Calculated properties

- Pd2MgAl (P4/mmm, No. 123): GGA-PBEsol (remark: doubtful: the cell and its end members may not have kept one structure) energy of mixing from PdAl and PdMg in the Pm-3m structure -22.74 meV/atom
- Pd4MgAl3 (Im-3m, No. 229): RPA@r²SCAN energy of mixing from PdAl and PdMg in the Pm-3m structure -12.78 meV/atom
- Pd4Mg3Al (Im-3m, No. 229): optB88-vdW (remark: doubtful: it includes the strain energy of another functional's geometry) energy of mixing from PdAl and PdMg in the Pm-3m structure -17.30 meV/atom